## Au2Ba8CuRh [P2/m]
PBEsol results
mean density of states in a window of roughly ±0.4 eV centred on EF: 0.728 states/eV per atom

## A15 IrMo3, Li-for-Ir substitution, 1-in-8 replacement
HISS results
mean density of states in a window of roughly ±0.4 eV centred on EF: 0.760 states/eV per atom

## NbAu2 [P6/mmm], Sb substituting for Nb, 16.7% Sb
r²SCAN+SOC results
mean density of states in a window of roughly ±0.4 eV centred on EF: 0.446 states/eV per atom

## B2FeMnSc [I-4m2], neutral B-site vacancy, simulation box of 25 atoms
PBEsol results
mean density of states in a window of roughly ±0.4 eV centred on EF: 0.704 states/eV per atom
spin polarisation near the Fermi level: 20.82 %
net magnetic moment of the simulation cell (spin only): 13.37 Bohr magnetons
largest local magnetic moment (spin contribution): 1.577 Bohr magnetons

## AgPdY2 [P4/mmm], neutral interstitial C atom, simulation box of 32 atoms
HSE06 results
mean density of states in a window of roughly ±0.4 eV centred on EF: 0.552 states/eV per atom

## AlPt5Sn [P4/mmm]
SG4 results
mean density of states in a window of roughly ±0.4 eV centred on EF: 0.512 states/eV per atom

## Ti6PtNiSi8 [Pm], neutral Ti vacancy (site 2 of 6), 32-atom cell
r2SCAN results
mean density of states in a window of roughly ±0.4 eV centred on EF: 0.550 states/eV per atom

## PdSn3Sr [I4mm], neutral Sn on the Pd site, simulation box of 25 atoms
r2SCAN results
mean density of states in a window of roughly ±0.4 eV centred on EF: 0.319 states/eV per atom

## BC3Hf4 [Pm-3m], F-for-B substitution, 1-in-4 replacement
rev-vdW-DF2 results
mean density of states in a window of roughly ±0.4 eV centred on EF: 0.179 states/eV per atom

## MgSc4Ag5 [P4/mmm], neutral Mg-on-Sc antisite (site 2 of 2), 40-atom cell
SOGGA11 results
mean density of states in a window of roughly ±0.4 eV centred on EF: 0.756 states/eV per atom

## Ca3Pd2Ag [P4/mmm], neutral Pd vacancy, 24-atom cell
HSE06 results
mean density of states in a window of roughly ±0.4 eV centred on EF: 0.351 states/eV per atom

## cubic Laves phase Ir2Yb
OFR2 results
mean density of states in a window of roughly ±0.4 eV centred on EF: 0.883 states/eV per atom